compound  space group  theory  remark  result
La₆Ti₅TcSb₅AsO₃₆  C2, no. 5  r2SCAN  the magnetic order is undecided  largest atomic magnetic moment 1.69 μ_B; volume magnetization μ0M 0.05 T; energy gain of the FM state over the most stable alternative spin configuration 0.0 meV per magnetic atom
Ga₄Si₉P₁₀Te₃  P4₂/mmc, no. 131  r2SCAN+rVV10  -  formation energy -0.2 eV per atom